Calculations on orthorhombic zirconium(IV) nitride with rev-vdW-DF2 yield a phonon cutoff frequency ν_max, excluding LO–TO splitting of 762 cm-1, a ZPE of 0.067 eV atom⁻¹ and a S_vib at 298 K per mole of formula units of 130.6 J/(mol K). Calculations on palladium dioxide (No. 136) with rev-vdW-DF2 (remark: has imaginary modes; open d shells are described poorly without a U) yield a phonon cutoff frequency ν_max, excluding LO–TO splitting of 686 cm-1, a ZPE of 0.064 eV atom⁻¹ and a S_vib at 298 K per mole of formula units of 77.0 J/(mol K). Calculations on rhombohedral boron carbide with rev-vdW-DF2 yield a phonon cutoff frequency ν_max, excluding LO–TO splitting of 1720 cm-1, a ZPE of 0.136 eV atom⁻¹ and a S_vib at 298 K per mole of formula units of 26.8 J/(mol K). With rev-vdW-DF2, we obtain for high-temperature trivanadium pentoxide (No. 15) (remark: open d shells are described poorly without a U) a phonon cutoff frequency ν_max, excluding LO–TO splitting of 590 cm-1, a ZPE of 0.066 eV atom⁻¹ and a S_vib at 298 K per mole of formula units of 137.5 J/(mol K). Calculations on WC-type molybdenum monocarbide with rev-vdW-DF2 yield a phonon cutoff frequency ν_max, excluding LO–TO splitting of 723 cm-1, a ZPE of 0.081 eV atom⁻¹ and a S_vib at 298 K per mole of formula units of 27.1 J/(mol K). With rev-vdW-DF2, we obtain for Ni2B (I4/mcm) a phonon cutoff frequency ν_max, excluding LO–TO splitting of 540 cm-1, a ZPE of 0.054 eV atom⁻¹ and a S_vib at 298 K per mole of formula units of 64.9 J/(mol K). With rev-vdW-DF2, we obtain for Sc₅Si₃ (No. 193) a phonon cutoff frequency ν_max, excluding LO–TO splitting of 346 cm-1, a ZPE of 0.040 eV atom⁻¹ and a S_vib at 298 K per mole of formula units of 214.0 J/(mol K). With rev-vdW-DF2, we obtain for ε-zirconium dihydride (No. 139) a phonon cutoff frequency ν_max, excluding LO–TO splitting of 1322 cm-1, a ZPE of 0.156 eV atom⁻¹ and a S_vib at 298 K per mole of formula units of 34.1 J/(mol K). Calculations on Ti₅Si₄ (No. 92) with rev-vdW-DF2 yield a phonon cutoff frequency ν_max, excluding LO–TO splitting of 456 cm-1, a ZPE of 0.051 eV atom⁻¹ and a S_vib at 298 K per mole of formula units of 195.0 J/(mol K). With rev-vdW-DF2, we obtain for WAl4 (Cm) a phonon cutoff frequency ν_max, excluding LO–TO splitting of 427 cm-1, a ZPE of 0.044 eV atom⁻¹ and a S_vib at 298 K per mole of formula units of 128.1 J/(mol K). With rev-vdW-DF2, we obtain for copper (No. 225) a phonon cutoff frequency ν_max, excluding LO–TO splitting of 246 cm-1, a ZPE of 0.031 eV atom⁻¹ and a S_vib at 298 K per mole of formula units of 32.6 J/(mol K).